| compound | case | functional | remark | result |
|---|---|---|---|---|
| the reaction H2O* → OH* + H* on Rh(111) precovered with 11.9 F per nm² | 1.01 nm² cell | harmonic transition-state theory on r2SCAN+rVV10//rev-vdW-DF2 | the same calculation in rev-vdW-DF2 missed its lab check on clean surfaces' barriers; the slab's lower magnetic state isn't used | log10 of the forward rate constant in s⁻¹ (200 °C) -13.0; log10 of the forward rate constant in s⁻¹ (300 °C) -8.3; log10 of the forward rate constant in s⁻¹ (400 °C) -5.1; log10 of the backward rate constant in s⁻¹ (300 °C, per site at unit coverages) 8.8; log10 of the reaction probability per collision from the gas (300 °C, if the layer doesn't block it) -10.8 |
| CH₃OH(a) → CH₃O(a) + H(a) on the Ir(111) surface with a preadsorbed oxygen density of 9.7 atoms/nm² | supercell area of 1.03 nm² | harmonic transition-state theory on optB88-vdW//rev-vdW-DF2 | the same calculation in rev-vdW-DF2 missed its lab check on clean surfaces' barriers; the layer rearranges into a higher form than its reference, and a lower one may exist; the barrier may be too high, as the path starts above the reactants' lowest state; the search may have missed a lower arrangement of the layer | log10 of the forward rate constant in s⁻¹ (200 °C) -0.9; log10 of the forward rate constant in s⁻¹ (300 °C) 1.4; log10 of the forward rate constant in s⁻¹ (400 °C) 3.0; log10 of the backward rate constant in s⁻¹ (300 °C, per site at unit coverages) 9.8 |
| the reaction Ni(PF3)* → Ni* + PF3* on Ni/Si-terminated NiSi(010) (axes b < a < c) | - | harmonic transition-state theory on r2SCAN+rVV10//rev-vdW-DF2 | the same calculation in rev-vdW-DF2 missed its lab check on barriers; the surface itself rearranges; no saddle, as the path falls straight to the products | log10 of the forward rate constant in s⁻¹ (200 °C) 6.7; log10 of the forward rate constant in s⁻¹ (300 °C) 7.7; log10 of the forward rate constant in s⁻¹ (400 °C) 8.3; log10 of the backward rate constant in s⁻¹ (300 °C, per site at unit coverages) 12.2 |
| reaction Ru(chd)(CO)3* → Ru(chd)(CO)2* + CO* on Ru(10-15) precovered with 1.2 chd per nm² | 1.69 nm² cell, chd: 1,3-cyclohexadiene | harmonic transition-state theory on r2SCAN+rVV10//rev-vdW-DF2 | the same calculation in rev-vdW-DF2 missed its lab check on clean surfaces' barriers; an adsorbed state may be short-lived; may be too fast, as any rise to the separated fragments isn't counted | log10 of the forward rate constant in s⁻¹ (200 °C) 11.2; log10 of the forward rate constant in s⁻¹ (300 °C) 11.2; log10 of the forward rate constant in s⁻¹ (400 °C) 11.3 |
| CH₃OH* dissociating to CH₃* + OH* on Mo(110) carrying 1.7 preadsorbed ethylbenzene per square nanometre | 1.75 nm² cell, PhEt: ethylbenzene | harmonic transition-state theory on r2SCAN+rVV10//rev-vdW-DF2 | the same calculation in rev-vdW-DF2 missed its lab check on clean surfaces' barriers; the search may have missed a lower arrangement of the layer | log10 of the forward rate constant in s⁻¹ (200 °C) 3.7; log10 of the forward rate constant in s⁻¹ (300 °C) 5.5; log10 of the forward rate constant in s⁻¹ (400 °C) 6.7; log10 of the backward rate constant in s⁻¹ (300 °C, per site at unit coverages) -13.7; log10 of the reaction probability per collision from the gas (300 °C, if the layer doesn't block it) -4.8 |
| MoO₂Br₂* → MoO₂Br* + Br* on Cl-precovered, Si-terminated tetragonal MoSi₂(112) (8.1 Cl/nm²) | supercell area of 1.24 nm² | harmonic transition-state theory on r2SCAN+rVV10//rev-vdW-DF2 | the same calculation in rev-vdW-DF2 missed its lab check on clean surfaces' barriers; the surface itself rearranges; an adsorbed state may be short-lived; the layer has a lower arrangement that the search missed; the barrier may be far too high, as the path may not begin at the reactant's lowest pose; the saddle has no imaginary mode on a rigid slab; the layer rearranges into a higher form than its reference, and a lower one may exist; may include a further rebuilding of the surface; may be too fast, as any rise to the separated fragments isn't counted | log10 of the forward rate constant in s⁻¹ (200 °C) -8.4; log10 of the forward rate constant in s⁻¹ (300 °C) -5.0; log10 of the forward rate constant in s⁻¹ (400 °C) -2.6 |
| the reaction NiCp(NO)* → Ni(cyclo[CCHCHCHCH])(NO)* + H* on Al/Ni-terminated NiAl(110) precovered with 10.7 H per nm² | 0.94 nm² cell | harmonic transition-state theory on rev-vdW-DF2 | this method missed its lab check on clean surfaces' barriers; the layer rearranges into a higher form than its reference, and a lower one may exist; the barrier may be too high, as the path starts above the reactants' lowest state; may be too fast, as any rise to the separated fragments isn't counted | log10 of the forward rate constant in s⁻¹ (200 °C) -9.8; log10 of the forward rate constant in s⁻¹ (300 °C) -6.1; log10 of the forward rate constant in s⁻¹ (400 °C) -3.4 |
| Cp(ads) → cyclo[CCHCHCHCH](ads) + H(ads) on the Al-terminated (101̄1) surface of Ni₂Al₃ | - | harmonic transition-state theory on optB88-vdW//rev-vdW-DF2 | the same calculation in rev-vdW-DF2 missed its lab check on barriers; a much lower path may exist | log10 of the forward rate constant in s⁻¹ (200 °C) -2.4; log10 of the forward rate constant in s⁻¹ (300 °C) 0.3; log10 of the forward rate constant in s⁻¹ (400 °C) 2.3; log10 of the backward rate constant in s⁻¹ (300 °C, per site at unit coverages) -1.4 |